First-principles data

crystal & symmetry & method & result \\
\hline
Sn$_{4}$Pd$_{3}$Ba$_{2}$Ge & P$\bar{4}$m2 & r²SCAN & ⟨V$_{Bader}$⟩(Ba) 26.5 Å³; ⟨V$_{Bader}$⟩(Pd) 24.4 Å³; ⟨V$_{Bader}$⟩(Sn) 24.9 Å³; ⟨V$_{Bader}$⟩(Ge) 23.9 Å³ \\
Sr$_{3}$ZnNb$_{2}$O$_{9}$ (strontium zinc niobate) & P$\bar{3}$m1 & r²SCAN & ⟨V$_{Bader}$⟩(Sr) 16.5 Å³; ⟨V$_{Bader}$⟩(Zn) 8.1 Å³; ⟨V$_{Bader}$⟩(Nb) 8.6 Å³; ⟨V$_{Bader}$⟩(O) 13.3 Å³ \\
Sr2CaNbO6 & P21/c & r²SCAN & ⟨V$_{Bader}$⟩(Sr) 16.7 Å³; ⟨V$_{Bader}$⟩(Ca) 11.2 Å³; ⟨V$_{Bader}$⟩(Nb) 8.8 Å³; ⟨V$_{Bader}$⟩(O) 15.0 Å³ \\
GaPt$_{12}$Hf$_{3}$ & P4/mmm & r²SCAN & ⟨V$_{Bader}$⟩(Hf) 11.3 Å³; ⟨V$_{Bader}$⟩(Pt) 17.3 Å³; ⟨V$_{Bader}$⟩(Ga) 10.8 Å³ \\
Bi2K2Rb2Zn & R-3m & r²SCAN+rVV10 & ⟨V$_{Bader}$⟩(Rb) 35.3 Å³; ⟨V$_{Bader}$⟩(K) 27.9 Å³; ⟨V$_{Bader}$⟩(Zn) 32.1 Å³; ⟨V$_{Bader}$⟩(Bi) 74.2 Å³ \\
Ru$_{5}$Zr$_{4}$Y & P4/mmm & r²SCAN & ⟨V$_{Bader}$⟩(Y) 14.3 Å³; ⟨V$_{Bader}$⟩(Zr) 13.0 Å³; ⟨V$_{Bader}$⟩(Ru) 22.3 Å³ \\
BaSrNi2 & Amm2 & r²SCAN & ⟨V$_{Bader}$⟩(Ba) 31.9 Å³; ⟨V$_{Bader}$⟩(Sr) 23.6 Å³; ⟨V$_{Bader}$⟩(Ni) 27.7 Å³ \\
AgPd$_{4}$Mg & C2/m & r²SCAN & ⟨V$_{Bader}$⟩(Mg) 5.5 Å³; ⟨V$_{Bader}$⟩(Pd) 17.8 Å³; ⟨V$_{Bader}$⟩(Ag) 16.9 Å³ \\
GaSc$_{3}$O$_{6}$ & Cmc2$_{1}$ & r²SCAN & ⟨V$_{Bader}$⟩(Sc) 8.4 Å³; ⟨V$_{Bader}$⟩(Ga) 8.8 Å³; ⟨V$_{Bader}$⟩(O) 12.7 Å³ \\
C$_{7}$H$_{3}$NO$_{4}$Pb & P2$_{1}$/c & r²SCAN+rVV10 & ⟨V$_{Bader}$⟩(Pb) 21.9 Å³; ⟨V$_{Bader}$⟩(C) 8.7 Å³; ⟨V$_{Bader}$⟩(O) 15.9 Å³; ⟨V$_{Bader}$⟩(N) 14.8 Å³; ⟨V$_{Bader}$⟩(H) 6.3 Å³ \\
Cs2LiCeI6 & Fm-3m & r²SCAN+U & ⟨V$_{Bader}$⟩(Cs) 45.0 Å³; ⟨V$_{Bader}$⟩(Li) 4.3 Å³; ⟨V$_{Bader}$⟩(Ce) 21.9 Å³; ⟨V$_{Bader}$⟩(I) 55.6 Å³ \\
Sc5ZnAl4 & P4/mmm & r²SCAN & ⟨V$_{Bader}$⟩(Sc) 12.6 Å³; ⟨V$_{Bader}$⟩(Zn) 23.9 Å³; ⟨V$_{Bader}$⟩(Al) 25.9 Å³ \\
DyFe6Sn6 & Cmcm & r²SCAN & ⟨V$_{Bader}$⟩(Dy) 16.6 Å³; ⟨V$_{Bader}$⟩(Fe) 13.6 Å³; ⟨V$_{Bader}$⟩(Sn) 21.4 Å³ \\
Ta$_{5}$Ge$_{3}$C & P6$_{3}$/mcm & r²SCAN & ⟨V$_{Bader}$⟩(Ta) 14.2 Å³; ⟨V$_{Bader}$⟩(Ge) 18.1 Å³; ⟨V$_{Bader}$⟩(C) 10.7 Å³ \\
Y2InS & R-3m & r²SCAN+rVV10 & ⟨V$_{Bader}$⟩(Y) 17.0 Å³; ⟨V$_{Bader}$⟩(In) 38.7 Å³; ⟨V$_{Bader}$⟩(S) 26.4 Å³ \\
Pt6AuZn & P4/mmm & r²SCAN & ⟨V$_{Bader}$⟩(Pt) 16.2 Å³; ⟨V$_{Bader}$⟩(Au) 15.5 Å³; ⟨V$_{Bader}$⟩(Zn) 9.6 Å³ \\